Simulation summary

Crystal, Symmetry, Theory, Computed bandgap energy [eV]
TlInSe, C2/m, HSE06, 0.00